Simulation summary

InHS (P-1)
functional: r²SCAN+D3(BJ)
ΔH_f: -0.48 eV atom⁻¹

FeCoZnSi (P4/mmm), 1 + 1 superlattice
functional: PBEsol+DMFT
maximum PM-phase persistent d-shell moment: 0.322 μ_B
largest unscreened (instantaneous) d-shell local moment: 1.643 μ_B
mass enhancement m*/m: 1.464